Task: estimate the HSE06 on r2SCAN geometries result for an O atom (bonded to 3 Ga; 3.67 Å from the defect) at interstitial H (charge -1; as a hydroxyl; nearest metals Ga at 2.4 Å, Ga at 2.6 Å, Ga at 2.7 Å, Ga at 2.8 Å and Ga at 2.9 Å) in amorphous Ga2O3 (remark: such values missed their lab check; a learned potential made the glass; metals trap two of the electrons, and in HSE06 such forms are almost never as stable as charge +1; includes a lasting rearrangement of the glass).
Answer: electric quadrupole coupling constant C_Q of the O-17 nucleus 5.25 MHz